Calculated properties

Calculations on Pb substituting for Sc (next to 2 Se and 4 Te) in Ge2Sc2SeTe4 (space group Cm) (1 in 8) with r2SCAN+rVV10 yield a theoretical largest E_g near the Fermi energy of 0.746 eV and a theoretical ε(lowest unoccupied) − ε(highest occupied) of 0.000 eV.

With revPBE, we obtain for a (001) slab of Pb1 Te1 (thickness: approx. 10 Å) a theoretical E_g of 0.8 eV.

With HSE06@PBE, we obtain for the (11-20) surface of ZnCdSe2 (space group R3m) (6.2 Å film) a VBM depth below vacuum of 6.2 eV.

With DFT (PBE), we obtain for cubic Cu1 I4 Na3 (space group P4̄3m) a unit-cell parameter a of 6.872 Å, a calculated density of 3.275 g cm⁻³, a mean nearest-neighbor separation of 2.826 Å and an average distance from Na to its 4 nearest neighbors of 3.093 Å.